WMo₂ (Fmmm), (010) surface plane, t_film = 8.9 Å by DFT (PBEsol) => mean distance to the nearest neighbour 2.656 Å, distance between the film's outermost nuclei 6.538 Å, shortest distance between two atoms 2.651 Å
PtFe (R-3m), (10-10) surface, 6.3 Å film by DFT (PBE) => surface energy 1.83 J/m2